Calculated properties

At the r2SCAN level, NdNi2Bi2 (P4/nmm) shows an average volume of neodymium atoms by Bader partitioning of 21.9 Å³, an average volume of nickel atoms by Bader partitioning of 16.2 Å³ and an average volume of bismuth atoms by Bader partitioning of 26.8 Å³.

At the r2SCAN+rVV10 level, LiBa2PaS5 (Cmc21) shows an average volume of lithium atoms by Bader partitioning of 3.7 Å³, an average volume of barium atoms by Bader partitioning of 26.6 Å³, an average volume of protactinium atoms by Bader partitioning of 19.0 Å³ and an average volume of sulfur atoms by Bader partitioning of 32.0 Å³.

At the r2SCAN level, ScRu4Sn3 (I4/mmm) shows an average volume of scandium atoms by Bader partitioning of 9.7 Å³, an average volume of ruthenium atoms by Bader partitioning of 18.3 Å³ and an average volume of tin atoms by Bader partitioning of 15.7 Å³.

According to r2SCAN, L21 YPd2In has an average volume of yttrium atoms by Bader partitioning of 14.1 Å³, an average volume of palladium atoms by Bader partitioning of 21.7 Å³ and an average volume of indium atoms by Bader partitioning of 19.4 Å³.

At the r2SCAN level, MnFe3P4 (Pm) shows an average volume of manganese atoms by Bader partitioning of 9.1 Å³, an average volume of iron atoms by Bader partitioning of 9.4 Å³ and an average volume of phosphorus atoms by Bader partitioning of 13.7 Å³.

According to r2SCAN, CaMg14Ti (P-6m2) has an average volume of calcium atoms by Bader partitioning of 16.1 Å³, an average volume of magnesium atoms by Bader partitioning of 20.6 Å³ and an average volume of titanium atoms by Bader partitioning of 58.9 Å³.

According to r2SCAN, BaAg2Bi2O6 (C2/m) has an average volume of silver atoms by Bader partitioning of 30.0 Å³, an average volume of barium atoms by Bader partitioning of 26.0 Å³, an average volume of bismuth atoms by Bader partitioning of 16.4 Å³ and an average volume of oxygen atoms by Bader partitioning of 16.3 Å³.

According to r2SCAN, Y3CoIn3Ge2 (P-62m) has an average volume of yttrium atoms by Bader partitioning of 16.6 Å³, an average volume of cobalt atoms by Bader partitioning of 18.1 Å³, an average volume of indium atoms by Bader partitioning of 23.2 Å³ and an average volume of germanium atoms by Bader partitioning of 28.0 Å³.

At the r2SCAN level, UFe2P2 (I4/mmm) shows an average volume of uranium atoms by Bader partitioning of 18.9 Å³, an average volume of iron atoms by Bader partitioning of 10.8 Å³ and an average volume of phosphorus atoms by Bader partitioning of 15.4 Å³.

At the r2SCAN+rVV10 level, CsAgZrS3 (P21/m) shows an average volume of cesium atoms by Bader partitioning of 35.7 Å³, an average volume of silver atoms by Bader partitioning of 18.5 Å³, an average volume of zirconium atoms by Bader partitioning of 12.6 Å³ and an average volume of sulfur atoms by Bader partitioning of 28.7 Å³.

At the r2SCAN level, YPd3Si (P4mm) shows an average volume of yttrium atoms by Bader partitioning of 15.2 Å³, an average volume of palladium atoms by Bader partitioning of 20.2 Å³ and an average volume of silicon atoms by Bader partitioning of 12.3 Å³.

According to r2SCAN, Sr3FeN3 (P63/m) has an average volume of strontium atoms by Bader partitioning of 20.1 Å³, an average volume of iron atoms by Bader partitioning of 14.6 Å³ and an average volume of nitrogen atoms by Bader partitioning of 18.2 Å³.

According to r2SCAN+rVV10, Rb2NaNbTe4 (I-42m) has an average volume of rubidium atoms by Bader partitioning of 28.9 Å³, an average volume of sodium atoms by Bader partitioning of 11.3 Å³, an average volume of niobium atoms by Bader partitioning of 18.2 Å³ and an average volume of tellurium atoms by Bader partitioning of 53.3 Å³.

According to r2SCAN+rVV10, C4H9Br2NO2Pb2 (P-1) has an average volume of nitrogen atoms by Bader partitioning of 10.9 Å³, an average volume of hydrogen atoms by Bader partitioning of 6.2 Å³, an average volume of lead atoms by Bader partitioning of 25.9 Å³, an average volume of carbon atoms by Bader partitioning of 7.5 Å³, an average volume of oxygen atoms by Bader partitioning of 13.0 Å³ and an average volume of bromine atoms by Bader partitioning of 40.3 Å³.

At the r2SCAN level, MgGa14Sn (Amm2) shows an average volume of magnesium atoms by Bader partitioning of 7.3 Å³, an average volume of gallium atoms by Bader partitioning of 19.7 Å³ and an average volume of tin atoms by Bader partitioning of 25.8 Å³.

At the r2SCAN level, Sc4Ni2ZnGa (R-3m) shows an average volume of scandium atoms by Bader partitioning of 11.4 Å³, an average volume of nickel atoms by Bader partitioning of 22.5 Å³, an average volume of zinc atoms by Bader partitioning of 21.9 Å³ and an average volume of gallium atoms by Bader partitioning of 23.9 Å³.